Simulation summary

antipolar orthorhombic (Pbca) ZrO2 with Al on 3.12% of the cation sites, Ga on 3.12% of the cation sites and compensating vacancies on 1.56% of the O sites, stress-free, one quasi-random Zr30AlGaO63 cell; r²SCAN+rVV10 (remark: not checked against measurements); pseudocubic short-axis length: 5.021 Å; b_pc (a_pc ≤ b_pc ≤ c_pc): 5.079 Å; longest pseudocubic axis: 5.234 Å
strontium-doped tetragonal ZrO2 (P42/nmc) with a dopant cation fraction of 6.25%, compensating oxygen vacancies at a site fraction of 3.12% and the dopants filling neighboring cation planes one by one along the polar phase's c direction, no external stress, supercell composition Zr30Sr2O62; DFT (r2SCAN) (remark: not checked against measurements; the tetragonal cell is distorted, and is tetragonal only on average); pseudocubic short-axis length: 5.141 Å; b_pc (a_pc ≤ b_pc ≤ c_pc): 5.159 Å; longest pseudocubic axis: 5.194 Å
ZrO2, tetragonal, S.G. P42/nmc, 6.25% of cation sites occupied by Ti, Zr30Ti2O64 SQS supercell, one configuration, matched to the polar phase's (001) plane at 0% biaxial strain, own lowest-energy orientation; DFT-PBEsol (remark: not checked against measurements); pseudocubic short-axis length: 5.030 Å; b_pc (a_pc ≤ b_pc ≤ c_pc): 5.063 Å; longest pseudocubic axis: 5.249 Å
monoclinic (P21/c) ZrO2 with Sr on 3.12% of the cation sites and compensating vacancies on 1.56% of the O sites, clamped to the polar phase's (001) plane at -1% biaxial strain, in its own lowest orientation, one quasi-random Zr31SrO63 cell; r²SCAN+rVV10 (remark: not checked against measurements); pseudocubic short-axis length: 5.015 Å; b_pc (a_pc ≤ b_pc ≤ c_pc): 5.229 Å; longest pseudocubic axis: 5.330 Å
tetragonal (P42/nmc) HfO2 with Ba on 3.12% of the cation sites and compensating vacancies on 1.56% of the O sites, clamped to the polar phase's (001) plane at 0% biaxial strain, in its own lowest orientation, one quasi-random Hf31BaO63 cell; DFT (r2SCAN) (remark: not checked against measurements; the tetragonal cell is distorted, and is tetragonal only on average); pseudocubic short-axis length: 5.033 Å; b_pc (a_pc ≤ b_pc ≤ c_pc): 5.115 Å; longest pseudocubic axis: 5.269 Å
t-Hf0.5Zr0.5O2:Gd (P42/nmc) with 6.25% Gd on the cation sublattice and 1.56% charge-compensating V_O on the O sublattice, Hf15Zr15Gd2O63 SQS supercell, one configuration, matched to the polar phase's (001) plane at -2% biaxial strain, own lowest-energy orientation; DFT (LDA) (remark: not checked against measurements); pseudocubic short-axis length: 4.915 Å; b_pc (a_pc ≤ b_pc ≤ c_pc): 5.089 Å; longest pseudocubic axis: 5.109 Å
Hf0.5Zr0.5O2 with the monoclinic P21/c structure, Pb acceptors on 6.25% of the cation sublattice, O-site vacancies (3.12%) providing charge compensation, fully relaxed Hf15Zr15Pb2O62 supercell, one special quasi-random structure; DFT (LDA) (remark: not checked against measurements); pseudocubic short-axis length: 5.042 Å; b_pc (a_pc ≤ b_pc ≤ c_pc): 5.195 Å; longest pseudocubic axis: 5.225 Å
tetragonal (P42/nmc) Hf0.5Zr0.5O2 with uncompensated vacancies on 1.56% of the O sites, clamped to the polar phase's (111) plane at 0% biaxial strain, in its own lowest orientation, one quasi-random Hf16Zr16O63 cell; r²SCAN+rVV10 (remark: not checked against measurements); pseudocubic short-axis length: 5.059 Å; b_pc (a_pc ≤ b_pc ≤ c_pc): 5.059 Å; longest pseudocubic axis: 5.192 Å